Computed values

Within r2SCAN with HSE06 band edges, Bi replacing P in zinc-blende GaP (in the growth that favours it most, with chemical potentials relative to the elements of -0.05 eV for Bi and -1.05 eV for P) (remark: not checked against measurements) is found to have a ΔEf(q = 0) with the Fermi energy at the VBM of 0.95 eV, a ΔEf(q = -2) with the Fermi energy at the VBM of 6.21 eV and a defect formation energy with EF halfway between the VBM and CBM of 0.95 eV.
The Ni interstitial in tungsten oxide WO3 (P21/c, No. 14) (with the pure elements as reservoirs) was studied in HSE06 (remark: a lower state may be missing; not converged with the cell's size; a hybrid suits this metal reservoir poorly; not checked against measurements), where its ΔEf(q = 0) with the Fermi energy at the VBM equals -0.52 eV.